| formula | space group | system | theory | result |
|---|---|---|---|---|
| BAs | F-43m | (110)[001] shear loading, all other σij = 0 | RPBE | τ_true at shear strain γ = 1.4% 1.97 GPa; τ_true at shear strain γ = 3.5% 4.93 GPa; τ_true at shear strain γ = 7% 9.79 GPa; τ_true at shear strain γ = 10.5% 14.5 GPa; τ_true at shear strain γ = 14% 18.9 GPa; τ_true at shear strain γ = 17.5% 22.8 GPa |
| BeO | P6₃mc | hexagonal wurtzite, shear plane (0001), shear direction [2-1-10], cell otherwise free to deform | GGA-PBEsol | τ_true at shear strain γ = 21% 22.7 GPa; τ_true at shear strain γ = 24.5% 24.4 GPa; τ_true at shear strain γ = 28% 25.4 GPa; τ_true at shear strain γ = 31.5% 25.6 GPa; τ_true at shear strain γ = 35% 25.1 GPa; τ_true at shear strain γ = 38.5% 23.8 GPa |